Calculated properties

bare cubic TaN(100), distorted, I atom (in H2ISi; bonded to Si, and to Ta of the surface) of reacted SiH2I2 (split into H2ISi (on Ta) and I (on Ta)), coverage 0.65 per nm² by r2SCAN ΔSCF on r2SCAN+rVV10 geometries (remark: its lab check passed, but had no case like this; the thin slab distorts; the surface is metastable, as it has a lower form; the slab is probably too thin, so it may be 0.4 eV off; other products may be lower) => I 3d5/2 core-electron binding energy (CEBE) from EF on a scale anchored to one measured line 620.38 eV
gas-phase reaction GaMe2(NEtMe) → GaMe2(NHMe) + C2H4 by transition-state theory on CCSD(T)//PBE0-D3(BJ) (remark: not checked against measurements) => log10[k∞(200 °C)/s⁻¹] -18.4, log10[k∞(300 °C)/s⁻¹] -12.8, log10[k∞(400 °C)/s⁻¹] -8.9
asymmetric 48.2° grain boundary (5 -7 1)/(-1 -1 1) (Σ15) in CsCl-type IrAl by DFT-r2SCAN (remark: not checked against measurements) => EGB 1.59 J/m2
uncovered Ag(111) surface, reaction SiMe3(NMe2) → SiMe3* + NMe2* (dissociative adsorption), cell cross-section 1.15 nm² parallel to the surface by rev-vdW-DF2//r2SCAN+rVV10 (remark: r2SCAN+rVV10 missed its lab check on barriers) => Ea from the adsorbed state 2.26 eV, transition state energy with respect to the isolated reactants 1.63 eV, reverse reaction barrier 0.78 eV, ΔE‡_overall, largest rise from any state to a subsequent one 2.26 eV
clean NiSi(010) (Pnma setting, b the shortest axis), S atom (in F3S; bonded to 3 F, and to Ni of the surface) of reacted SF6 (split into F3S (on Ni) and 3 × F (on Si)), surface coverage 0.89 nm⁻² by r2SCAN ΔSCF on r2SCAN+rVV10 geometries (remark: its lab check passed, but had no case like this; the thin slab distorts; the surface is metastable, as it has a lower form; other products may be lower) => S 2p3/2 core-electron binding energy (CEBE) from EF on a scale anchored to one measured line 167.55 eV
HF2⁻-mediated Si–N bond breaking in the Si(NH2)F2-NH2 cluster model of silicon nitride in water, 3 extra explicit H2O, [etchant] = 1 M, associative pathway by LC-ωPBE-D3(BJ)/SMD//B3LYP-D4 (remark: this method missed its lab check; ωB97M-V's Si-N barriers are far below those from measured etch rates) => Gibbs energy of activation at 25 °C taken as the largest increase from the reactants or any preceding minimum 43.6 kJ/mol, per-bond log10 TST rate (rate in s⁻¹) for 1 M etchant at T = 25 °C 5.2
gaseous NFBr2, name: dibromofluoroamine by ωB97M-V//ωB97X-D3(BJ) (remark: not checked against measurements; spin-contaminated) => negative-ion vertical detachment energy (ion considerably stretched) 3.33 eV
[Cu(NH3)3(OH)(H2O)]⁺ in aqueous solution, square pyramidal, doublet by ωB97M-V/SMD//B3LYP-D4 with 12 explicit outer waters => net intrinsic atomic orbital charge of the outer-sphere water molecules -0.03 e
a-SiCN:H (21 at.% H, Si46N32C26H28), one He atom, transition state of the bottleneck hop in one glass model, through a ring of 9 Si, 4 C and 5 N, centred 1.49 Å from the closest atom of the undistorted host, tightest contact 1.72 Å from guest He to host H by r2SCAN+rVV10 (remark: the glass is a bond-switching model) => QTAIM charge of He -0.03 e, maximum displacement magnitude among the glass matrix atoms 0.52 Å, E_strain (glass) 0.15 eV
gaseous (1,3-cyclohexadiene)(methylcyclopentadienyl)iridium (Ir(MeCp)(chd)), C atom (bonded to H, 2 C and Ir; C-C 1.44 Å, C-Ir 2.18 Å; one of 2 alike), molecule in isolation by r2SCAN on r2SCAN+rVV10 geometries => ground-state Bader charge of C -0.15 e, final-state partial charge on C from Bader analysis, including the charge of the core hole -1.19 e, peak-to-peak variation of the initial-state carbon 1s shift among like atoms 0.08 eV
(110)-cut slab of alpha-PbO2-type TiO2 (Pbcn) with 4 cationic layers and vacuum on both sides, indices in the a, b, c = 4.5, 5.5, 4.9 Å setting, adsorbate-free by one-shot HSE06 on r2SCAN+rVV10 orbitals and geometries (remark: not checked against measurements) => specific surface energy (mean of both faces) 1.00 J/m2
an O vacancy with 2 N in place of 2 O beside it near the interface of amorphous SiO2 on amorphous InGaZnO4 (model 2), 3.2 Å into the amorphous InGaZnO4 from interface 1 by TASK (remark: one site in one model; a nearby site is lower; a lower state of another sort isn't counted; the defect moves or rebonds away from this site; includes a wider rearrangement of the stack; an unsure charge correction; the same calculation in HSE06 missed its lab check) => (+4/0) charge transition level above the VBM of amorphous InGaZnO4 1.45 eV
adsorbed SiF4 on bare Ru(0001), molecular adsorption, coverage 0.99 nm⁻² by r2SCAN+rVV10 in VASP (remark: this method missed its lab check) => adsorbate binding energy Eb (more negative = stronger binding) -0.36 eV
Co in P63/mmc, cleavage through a sheet of Ge on Co sites in the (0001) plane, 4.78 Ge per nm² or 1 per 4 primitive cells of the plane, neutral cell, cut between atomic planes 1.98 Å apart by DFT-PBEsol => traction at a rigid opening displacement of 0.25 Å 25.9 GPa, traction at a rigid opening displacement of 0.45 Å 31.6 GPa, traction at a rigid opening displacement of 0.51 Å 31.9 GPa, traction at a rigid opening displacement of 0.65 Å 30.9 GPa, traction at a rigid opening displacement of 0.9 Å 25.9 GPa, traction at a rigid opening displacement of 1.4 Å 15.0 GPa
a-HfO2 (6.7 OH/nm²), intact adsorbed SiMe3(NMe2), surface coverage 0.84 nm⁻² by r2SCAN on r2SCAN+rVV10 geometries (remark: one small patch, and a learned potential made the glass) => E_vac(with adsorbate) − E_vac(without adsorbate) -0.32 eV
otherwise hydrogen-terminated Ge(001) 2x1 surface, reaction SnH4(g) → SnH3* + H* (dissociative adsorption) at the two atoms of one dimer (bare Ge and bare Ge), cell cross-section 2.56 nm² parallel to the surface by r2SCAN+rVV10 => product-state bond length of the newly formed Sn–Ge bond 2.61 Å, product-state bond length of the newly formed H–Ge bond 1.54 Å
the aqueous cleavage of the Si-N bond of Si(NHSiH3)2(NH2)-NHSiH3 (a cluster model of silicon nitride) by water, 3 further explicit waters, in pure water, associative path by LC-ωPBE-D3(BJ)/SMD//B3LYP-D4 (remark: this method missed its lab check) => G(reactant complex) − G(separated reactants) at 25 °C 9.6 kJ/mol, ΔG_TS1 relative to the sum of the isolated reactants (Si–O bond making, T = 25 °C) 83.1 kJ/mol, relative free energy ΔG of the adduct IM1 at 25 °C (separated reactants taken as zero) 2.0 kJ/mol, ΔG(separated reactants → TS2) at 25 °C with 2 H transfers in TS2 44.0 kJ/mol, Gibbs free energy change from the separated reactants to the second intermediate, an adduct, at 25 °C 19.4 kJ/mol, Gibbs energy ΔG of the post-reactive complex relative to the reactants at infinite separation (25 °C) -27.3 kJ/mol
GaSb in F-43m, interstitial copper atom at a (110)-oriented antiphase boundary, defect charge +1, most favorable bulk site taken as zero by PBEsol on rescaled r2SCAN geometries (VASP) (remark: not checked against measurements) => site energy ΔE with a coordination shell of 3 Ga and 3 Sb, 2.2 Å from the central plane of the planar defect -0.060 eV
gas-phase reaction Si(OtBu)4 + H2S → Si(OtBu)3(SH) + tBuOH by transition-state theory on r2SCAN-D4//ωB97M-V (remark: not checked against measurements; the barrier from the reactants' complex may be much higher) => log10 k_eff (s⁻¹) per molecule at 100 Pa co-reactant pressure and 200 °C -16.4, log10 k_eff (s⁻¹) per molecule at 100 Pa co-reactant pressure and 300 °C -13.2, log10 k_eff (s⁻¹) per molecule at 100 Pa co-reactant pressure and 400 °C -10.9
amorphous In-Ga-Zn oxide (In:Ga:Zn = 4:1:1), In atom (with a share of the trapped electrons; neighbours O at 2.25, 2.25, 2.30 and 2.39 Å; nearest metal In at 3.01 Å; 3.86 Å from the defect) at interstitial H (charge -1; as a hydroxyl; nearest metals Ga at 2.5 Å, Zn at 2.7 Å, In at 2.7 Å, Zn at 3.1 Å and In at 3.2 Å) by DFT-r2SCAN (remark: such values missed their lab check, which had only other elements; a learned potential made the glass; it may ionize in a larger cell; metals trap two of the electrons, and in HSE06 such forms are almost never as stable as charge +1) => ¹¹⁵In NQCC (C_Q) 175 MHz, η (EFG) 0.77
gas-phase reaction Ir(thd)3 → Ir(thd)2 + thd, thd: 2,2,6,6-tetramethyl-3,5-heptanedionato by ωB97M-V//PBE0-D3(BJ) (remark: not checked against measurements) => bond strength as the dissociation enthalpy at T = 298 K 340.5 kJ/mol, ΔrG (298 K, 1 bar) 264 kJ/mol, ΔrG (500 K, 1 bar) 210 kJ/mol, ΔrG (700 K, 1 bar) 157 kJ/mol
hydroxylated α-Al2O3(0001) with 15.3 bridging OH/nm², reaction O-H* + Mo(NtBu)2(NMe2)2 → O-Mo(NtBu)2(NMe2)* + HNMe2 (first ligand exchange), cell cross-section 1.37 nm² parallel to the surface by RPBE//r2SCAN+rVV10 (remark: r2SCAN+rVV10 missed its lab check on barriers) => Ea from the adsorbed state 1.78 eV, transition state energy with respect to the isolated reactants 2.41 eV
coincidence interface of Mo(110) with two sheets of graphene, 16:22 coincidence cell, 6.2° rotation, graphene strained -0.1% and -2.6% by DFT-r2SCAN (remark: not checked against measurements; an idealized interface; a lower structure may exist) => energy per unit area to cleave the Mo just behind its interfacial layer 6.02 J/m2
diamond cubic Si in Fd-3m, substitutional molybdenum atom, N↑ − N↓ equivalent to 2 μB at q = 0 and 1 μB at q = -1 by HISS (remark: one charge would lose its carrier to a band; this method missed its lab check) => (-1/0) defect level above the top of the valence band 1.45 eV, (-1/0) defect level below the bottom of the conduction band -0.03 eV; vs measured: Si (Fd-3m): defect level above the valence band = 0.3 eV (for Mo, acceptor)